* beta-trisilicon tetranitride in P6_3/m, C-on-Si substitution, charge +1, spin 1/2, about Cs symmetry, nucleus: N with 2 Si at 1.72 to 1.73 Å, with the most spin: HSE06 isotropic part of the nitrogen-14 hyperfine tensor 24.9 MHz, ¹⁴N anisotropic hyperfine constant b (A∥ = a + 2b) 37.4 MHz, ¹⁴N quadrupole coupling constant e²qQ/h 5.09 MHz, nuclear quadrupole coupling asymmetry η 0.62, integrated spin magnetization in the atom's Voronoi volume 0.786 electrons, spin-up minus spin-down s occupation in the atom's PAW sphere 0.019 electrons